Crystal	Case	Functional	Result
the gas-phase addition MoO2(acac)2 + BCl3 → MoO(BCl2O)(acac)2Cl	acac: acetylacetonate	ωB97X-D3(BJ)	separation in the product of the boron and chlorine atoms whose bond was cleaved 3.32 angstrom; residual B···Cl Mayer bond order in the product after cleavage of that bond 0.00; r_Mo–Cl (new bond, product geometry) 2.37 angstrom; Mo-Cl Mayer BO (bond formed, product) 1.10; r_B–O (new bond, product geometry) 1.32 angstrom; B-O Mayer BO (bond formed, product) 1.43
prereaction complex for the ligand exchange HfHCl3(g) + BH3(g) → HfH2Cl2(g) + BH2Cl(g)	in the singlet electronic state	ωB97X-D3(BJ)	r(B–Cl) for the bond made in the reaction 3.77 angstrom; MBO of the B–Cl bond that forms in the reaction 0.00
transition state for gas-phase ligand exchange between RhCl3 and BBr3 to give RhBrCl2 and BBr2Cl	singlet pathway, elementary step 2 of 2	ωB97X-D3(BJ)	r(B–Cl) for the bond made in the reaction 1.78 angstrom; MBO of the B–Cl bond that forms in the reaction 1.28